Crystal  Space group  System  measured  Theory  Remark  Result
orthorhombic MgBaO2  #63  -  -  r²SCAN  -  V/N 15.7 A^3/atom
orthorhombic ZnAg2Y2  #71  (011) surface  -  r²SCAN  -  surface energy per unit area 1.04 J/m^2
tetragonal In6YLa  #123  -  -  r²SCAN  -  theoretical density 7.37 g/cm^3; decomposition energy ΔEd (compound minus competing phases) 3 meV per atom; E_coh 3.37 eV per atom; DOS at the Fermi level 0.51 per eV per atom
rhombohedral β-CuSCN  -  -  -  r²SCAN  -  E_f 0.14 eV per atom
tetragonal Zn4Se3S  #121  -  -  r2SCAN+rVV10  -  E_f -0.86 eV per atom
Pd4SiAs  Pnma  -  -  r²SCAN  -  theoretical density 9.83 g/cm^3; decomposition energy ΔEd (compound minus competing phases) -6 meV per atom; E_coh 4.55 eV per atom; DOS at the Fermi level 0.36 per eV per atom
monoclinic MoErB3  #11  -  -  r²SCAN  -  theoretical density 8.69 g/cm^3; decomposition energy ΔEd (compound minus competing phases) -38 meV per atom; DOS at the Fermi level 0.21 per eV per atom
monoclinic Hg3TeSe2  #9  (22-1) surface  -  r2SCAN+rVV10  -  surface energy per unit area 0.33 J/m^2
tetragonal Mo2NbSi6  #139  -  -  r²SCAN  -  V/N 13.8 A^3/atom
monoclinic TiSi2O6  #15  -  -  r2SCAN+rVV10  -  V/N 13.3 A^3/atom
tetragonal Hg2GeSe4  #82  -  band gap = 1.17 eV (low-temperature tetragonal)  HSE06+D3  -  calculated band gap 1.29 eV
Ruddlesden-Popper Fe2Sr3O6  -  element: Fe  -  PBEsol+U+V  -  mean Hubbard parameter U from linear-response calculations 6.28 eV; average metal–ligand intersite Hubbard V from linear response 1.44 eV; d-projected weight at the valence-band maximum (VBM) within PBEsol+U+V 14 %
orthorhombic EuPr5  #65  -  -  r²SCAN  -  theoretical density 6.31 g/cm^3; decomposition energy ΔEd (compound minus competing phases) 13 meV per atom; DOS at the Fermi level 1.13 per eV per atom
cubic SnBaO3  #221  neutral oxygen vacancy (V(O))  -  r²SCAN  -  total magnetic moment difference (cell with one vacancy minus perfect cell) 0.00 μB
rhombohedral CoFe2Lu  #166  -  -  r²SCAN  -  calculated band gap 0.00 eV
tetragonal ZnMgO2  #122  -  -  r2SCAN+rVV10  -  net spin moment 0.00 μB/atom
orthorhombic Nd4O4S3  #38  -  -  r2SCAN+rVV10, without spin-orbit coupling, averaged at 300 K, over all directions  -  average effective mass of holes 1.24 mₑ
triclinic Ir6Y17PrO36  #1  (210) surface  -  r²SCAN  may be polar  surface energy per unit area 1.52 J/m^2
Hf2GeN  P63/mmc  interstitial Cl  -  r²SCAN  -  relaxation volume of one Cl interstitial 20.4 Å³; Δμ_tot of the cell upon incorporation of a single Cl atom 0.00 μB
monoclinic V2TiO6  #8  (20-1) surface  -  r2SCAN+U  may be polar  surface energy per unit area 0.79 J/m^2
orthorhombic TaBiO4  #60  -  -  r²SCAN  -  hole polaron level above the VBM 0.91 eV; STH binding energy 0.13 eV
La4Se7S  P1  -  -  r2SCAN+rVV10  -  E_f -2.06 eV per atom
monoclinic Cu7Sb  #11  (110) surface  -  r²SCAN  -  vacuum work function 4.70 eV
tetragonal BeHg3Se4  #121  gold in an interstitial position (Au(i))  -  r2SCAN+rVV10  may include the filling of a band, with the framework broken  single-atom gold binding energy in the host -1.43 eV
Ag2SiS3  Cmc21  -  Ag2SiS3 (monoclinic, P21/c): density = 4.3988 g/cm³ (calculated from X-ray cell)  r²SCAN  -  theoretical density 4.42 g/cm^3; decomposition energy ΔEd (compound minus competing phases) 12 meV per atom; E_coh 3.67 eV per atom
BaWO3  Pm-3m  (210) surface  -  r2SCAN+rVV10  -  vacuum work function 2.30 eV
orthorhombic RuPb31Se32  #42  -  -  r2SCAN+rVV10  -  net spin moment 0.00 μB/atom
orthorhombic AgPTe  #62  (010) surface  -  r²SCAN  -  vacuum work function 5.17 eV
tetragonal ZnCdS2  #115  -  -  HSE  -  calculated smallest valence-to-conduction band separation at the same k-point 2.58 eV
tetragonal ZrBaO3  #140  -  ZrBaO3 (cubic perovskite, Pm-3m): band gap = 5.3 eV  HSE  -  calculated band gap 4.73 eV
hcp Gd  P63/mmc  (0001) surface  -  RPBE  -  RPBE ΔE_ads(*H) -0.82 eV; DFT-RPBE OH adsorption energy -2.16 eV; relative adsorption energy Ead(H) − Ead(OH) at the RPBE level 1.34 eV
tetragonal InS  #139  sodium in an interstitial position (Na(i))  -  the study of a defect (r2SCAN, against HSE06's band edges)  -  defect formation energy E_f (EF at midgap, most favorable chemical potentials) 1.73 eV; midgap interstitial formation energy E_form relative to the elemental phase -0.16 eV